AuCu3-type PuAl₃ / HSE06 (remark: doubtful: the cells may be in different spin or electronic states, so their differences needn't come from the stated change) / density of states within about 0.4 eV of the Fermi energy: 0.543 states/eV per atom